Computed values

DFT (PBEsol) predicts that ZnPb3S4 (C2/m) has a lowest optical phonon at the zone centre (negative if imaginary) of -79.36 cm⁻¹.
r2SCAN meta-GGA predicts that LiMg3Ge8 (R-3m) has a density of 4.476 g/cm³, a mean distance to the nearest neighbour of 2.617 Å, a lattice constant a of 7.854 Å, a lattice constant c of 13.77 Å and a mean distance from the Li site to its 8 nearest neighbours of 2.830 Å.
r2SCAN+D4 gives LiSrCuF6 (P312) (+2.25% uniaxial strain along [1-100], other dimensions held) a net moment of 0.22 μB/atom.
DFT (PBEsol) gives Mg2Cd3Se2S3 (Cm) a density of 4.228 g/cm³, a mean distance to the nearest neighbour of 2.502 Å, a lattice constant a of 13.75 Å, a lattice constant b of 4.155 Å, a lattice constant c of 10.14 Å and a β of the conventional cell of 119.8 °.
MACE-MPA-0 (machine-learned potential) gives Tl2MnCl5Br (I4mm) (remark: without LO-TO splitting) a top optical phonon of 309 cm-1.
DFT (PBEsol) predicts that YCo2P2 (Fmmm) has a net moment of 0.24 μB/atom.
vdW-DF-cx predicts that CdZrZn2 (P4/mmm) has a density of states within about 0.2 eV of the Fermi level of 0.456 states/eV per atom and a mean Fermi velocity of 6.136 10⁵ m/s.
DFT-LDA predicts that Ag2InScSe3S (P1) has a volume of 24.6 Å³/atom.